r2SCAN+rVV10 with HSE06 band edges gives a magnesium dopant on a gallium site in gallium antimonide (GaSb) an E(0/−) - E_VBM of 0.02 eV and an E_CBM - E(0/−) of 0.86 eV.